At the r²SCAN level, Ta2RuCoNi4 in Cmmm shows an average distance between Ni and its 12 nearest neighbours of 2.597 angstrom.

According to GGA-PBEsol, Ru2Co3Ni5Ag6 in P1 has an average distance between Ni and its 12 nearest neighbours of 2.586 angstrom.

According to r²SCAN, AgRh3NiPt4 in Fmm2 has an average distance between Ni and its 12 nearest neighbours of 2.713 angstrom.

At the GGA-PBEsol level, FePtMn3Ni3 in Pm shows an average distance between Ni and its 12 nearest neighbours of 2.573 angstrom and an average distance between Mn and its 12 nearest neighbours of 2.586 angstrom.